Computed values

According to PBEsol, diffusion of Hf along the coincidence interface between Rh(111) and Ti-terminated TiN(111) (lattices matched 16:13 by surface cells, in-plane rotation 13.9°, TiN lattice strained to fit by -0.4% and -0.4%) (remark: the same calculation in r2SCAN missed its lab check; an idealized interface; metastable, as the host can rebuild around the defect) has an energy difference between the substitutional Hf–vacancy pair on Rh sites and the most stable state of Hf there of 1.50 eV.